Calculated properties

When the (001) surface plane of Hf1 Mg1 Sb1 (space group P4/nmm) (7.3 Å film) is calculated with PBEsol+SOC (remark: doubtful: it includes the strain energy of another functional's geometry), the surface energy is 0.64 J/m2.
When the (11-20) surface of CaCu2Al (space group R-3m) (12.6 Å film) is calculated with r²SCAN+D3(BJ), the calculated band gap is 0.00 eV.
We ran PBEsol on Al1 As1 Ga4 N2 P2 (space group Pm) and found that its volume is 16.9 Å³/atom.
We ran MACE-MPA-0 (machine-learned potential) on Sb_Se⁰ (next to 1 Al and 2 Sb) in Al1 Sb1 Se4 (space group C2/m) (36-atom cell, from the pure elements) (remark: doubtful: it includes the strain energy of another functional's geometry) and found that its formation energy is -0.53 eV.